DFT-r2SCAN gives TiMnRu<sub>2</sub> [#123] a Fermi-level density of states of 0.46 per eV per atom.

DFT-r2SCAN predicts that Ca<sub>4</sub>Cu<sub>2</sub>Au<sub>5</sub> [#10] has a Fermi-level density of states of 0.32 per eV per atom.